cubic ZrTc2 (Fd-3m) by PBEsol with the coupling to phonons -> γ 22.20 mJ/(mol K²)
antiperovskite La3InN (Pm-3m) by PBEsol with the coupling to phonons -> γ 8.19 mJ/(mol K²)
cubic Cd3In (Pm-3m) by PBEsol with the coupling to phonons -> γ 5.18 mJ/(mol K²)
cubic RaSr (Pm-3m) by PBEsol with the coupling to phonons -> γ 6.16 mJ/(mol K²)